First-principles data

MnNiMg₁₄O₁₆ (space group P4/mmm, tetragonal); r2SCAN meta-GGA; mean local plus induced spin moment per Ni atom: 1.92 μB; mean local plus induced spin moment per Mn atom: 4.95 μB
AuEuGe (space group Imm2, orthorhombic); r2SCAN meta-GGA; ε″ (interband, 0.5 eV): 41; ε″ (interband, 0.75 eV): 26; ε″ (interband, 1 eV): 22; ε″ (interband, 1.25 eV): 19; ε″ (interband, 1.5 eV): 15; ε″ (interband, 2 eV): 17